Within binary-encounter-Bethe (BEB) theory on G0W0 levels//ωB97X-D3(BJ), gaseous Co(CO)2(NO)(NCMe) (name: (acetonitrile)dicarbonyl(nitrosyl)cobalt) (remark: not checked against measurements; spin-contaminated) is found to have a total electron impact ionisation cross-section at 50 eV of 18.0 Å², a total electron impact ionisation cross-section at 70 eV of 19.9 Å², a total electron impact ionisation cross-section at 100 eV of 20.4 Å², a total electron impact ionisation cross-section at 200 eV of 17.7 Å², a total electron impact ionisation cross-section at 500 eV of 11.3 Å² and a total electron impact ionisation cross-section at 1000 eV of 7.11 Å².
Within PBE0-D3(BJ) on r2SCAN+rVV10 geometries, the reaction Nb-O + H2S → Nb-SH + H-O of one molecule with one Nb-O bond in amorphous Nb2O5 (at one 2.01 Å bond picked for a low transition state, with the attacked Nb bonded to 5 O, and the leaving O to 2 Nb at an angle of 151° to the bond) (remark: barely checked against measurements; a learned potential made the glass; other bonds change too; probably about 0.2 eV too low, to judge by coupled cluster on molecules; the search is unsure in glasses with a metal; the attacked bond doesn't fully break) is found to have a relative TS energy ΔETS (w.r.t. the gas-phase reactant and guest-free glass) of 0.14 eV and an activation energy relative to the molecule's lowest-energy state next to the bond of 0.46 eV.
Within r2SCAN+rVV10, a 3-atom Re cluster on the bare InP(110) surface (putative ground state, reactive adsorption included) (remark: may include a change of the surface itself; an atom lies within the surface; it reacts with the surface, and a lower structure may well be missing) is found to have a minimum Re-Re interatomic distance in the cluster of 2.77 Å, a shortest adsorbate–P(surface) distance of 2.18 Å, a net Bader charge of the cluster of 0.39 e, a net spin magnetisation of the cluster by Hirshfeld partitioning of 0.5 μB and an adhesion energy of the cluster to the support, without cluster relaxation energy (positive = attractive) of 14.75 eV.
Within HISS, interstitial H near the interface of amorphous Al2O3 on SnO(001) (0.0 Å deep on the SnO side of interface 1, q = +1 bonds to 1 O, q = -1 bonds to 1 Sn) (remark: one site in one model; includes a wider rearrangement of the stack; the H stays a proton, with its electrons on the stack's own atoms; its depth differs with its charge; the same calculation in HSE06 missed its lab check) is found to have a disproportionation energy U_eff for 2 D^q → D^(q+1) + D^(q−1), q = 0 of -2.56 eV.
Within r2SCAN+rVV10, a short-circuited Ru(0001)/wurtzite AlN(0001)/Ru(0001) capacitor (8 cation planes thick, hcp Ru strained to fit the film, abrupt single-domain model, with 1/3 H added for each outermost cation at its top interface, polarized away from the top interface) (remark: not checked against measurements; sensitive to the k-mesh) is found to have an electric displacement at the centre of the film of 135.7 μC/cm².
Within rev-vdW-DF2, Mo-site Ni paired with a neighbouring S vacancy in free-standing ML 2H-MoS2 is found to have an equilibrium charge state at midgap of 0.00 e.
The band of the Si-H stretch of SiH bonded to three Si (2 modes per cell) at the reacting site after the step SiHCl3(g) → SiHCl2* + Cl* (at two neighbouring top atoms (bare Si and bare Si)) on otherwise H-covered Si(111) (1.2 nm² cell) was studied in GGA-PBEsol (remark: the product may have lower forms), where its average bond length for the stretching mode equals 1.504 Å.
S on O's site next to interstitial Na in alpha-quartz SiO2 (P3221) (in its lowest form at each charge) was studied in HSE (remark: the supercell may bias an open shell's anisotropy; not checked against measurements), where its lowest eigenvalue of the elastic dipole tensor in charge state 0 (positive for lattice expansion) equals -0.2 eV, its middle principal value of the elastic dipole tensor Pij at q = 0 (positive = expands the crystal) equals 9.2 eV and its elastic dipole tensor, max. principal value (q = 0, > 0 for expansion) equals 14.7 eV.
Within BEEF-vdW on rev-vdW-DF2 geometries, an ordered monolayer of the carboxylic acid C11H5F17O2 (R-COOH → RCOO* + ½ H2, R = 1H,1H,2H,2H-perfluorodecyl) on adsorbate-free RuAl(110) (3.19 molecules/nm², 2 per cell) (remark: this kind of calculation missed its lab check; r2SCAN+rVV10's magnetism here may be an artefact; such changes were mostly too negative) is found to have a work function shift relative to the uncoated surface of 1.05 eV.
Within PBEsol ΔSCF on r2SCAN+rVV10 geometries, a surface Co atom (bonded to 9 Co, and to Hf of the adsorbate; 0.2 Å below the adsorbate-free surface's top heavy atom) beside intact adsorbed HfI4 on Co(0001) (clean surface) (at a coverage of 1.19/nm²) (remark: its lab check passed, but had no case like this; about the mean of a spin-split line) is found to have a XPS chemical shift of Co 2p3/2 from the substrate component of 0.06 eV.
Within harmonic transition-state theory on RPBE//rev-vdW-DF2, the reaction Rh(EtCp)(cod)* → Rh(cod)* + (EtCp)* on Rh(211) precovered with 1.1 (EtCp) per nm² (1.78 nm² cell, cod: 1,5-cyclooctadiene) (remark: may be too fast, as any rise to the separated fragments isn't counted) is found to have a log10 of the reactive sticking probability at 300 °C, assuming no blocking by the layer of -18.1.
Within LAK with a full core hole on r2SCAN geometries, an O atom (neighbours Ga at 1.84 Å (which has 5 O), In at 2.06 Å (7 O), In at 2.13 Å (6 O)) in a-InGaO (In:Ga = 2:1) (pristine, quenched model 2, 1 eV broadening, energies calibrated against the measured ZnO peak) (remark: such values missed their lab check; a learned potential made the glass) is found to have an O K-edge absorption onset at a cross section of 0.25 Mb of 531.86 eV, a center of gravity of the O K-edge absorption from 528 to 548 eV of 538.89 eV, an O K-edge XANES peak energy (peak 1 of 5) of 533.4 eV, an energy position of oxygen K-edge XANES peak 2 of 5 of 535.2 eV, an E_peak (O K-edge absorption, peak 3 of 5) of 537.7 eV and a location of the 4th of 5 maxima in the O K-edge absorption cross-section of 540.9 eV.
Within r2SCAN+rVV10 with HSE06 band edges, a N-for-Te substitution (N(Te)) in Bi3SbTe6 (R-3m, rhombohedral) (at the 6c position of the ordered alloy, a site surrounded by 3 Bi at 3.07 Å on average, with chemical potentials set to their elemental values) (remark: a lower state may be missing; not checked against measurements) is found to have a formation energy (EF = Eg/2) of 2.53 eV and a thermodynamically stable charge state at EF = E_VBM + Eg/2 of -1 e.
Within DD-PBE0 on HSE06 geometries, a Ru-for-Zr substitution (Ru(Zr)) in m-zirconia (charge 0, spin 1, about C1 symmetry, nucleus: Zr with 7 O at 2.06 to 2.30 Å, 3.34 Å from the atom with the most spin) (remark: hardly checked against measurements for such a metal; the isotropic part is numerically unsure by about 3 MHz; the isotropic part lacks core polarization) is found to have an a_iso(⁹¹Zr) of -7.67 MHz.
Within B2GP-PLYP-D3(BJ)//ωB97X-D3(BJ), the gas-phase dissociative electron attachment e⁻ + ScH(tBu)2 → ScH(tBu) + tBu⁻ (remark: not checked against measurements) is found to have a thermochemical reaction threshold ΔE(0 K) of 2.80 eV.
Within r²SCAN, an O atom (bonded to 3 In; 2.53 Å from the defect) at an O vacancy holding two H (charge 0; as two H on metals; the missing O was bonded to 1 In, 1 Ga and 2 Zn; nearest metals Ga at 1.6 Å, Zn at 1.9 Å, In at 2.5 Å, Zn at 2.7 Å and Zn at 3.4 Å) in amorphous indium gallium zinc oxide with an atomic ratio of In:Ga:Zn = 4:2:3 (remark: not checked against measurements; a learned potential made the glass; with the core hole its sign may differ) is found to have an initial-state chemical shift of the O 1s binding energy from its mean in the defect-free film of -0.35 eV and an initial-state contribution to the O 1s binding energy shift, referenced to the same atom with no defect present of -0.03 eV.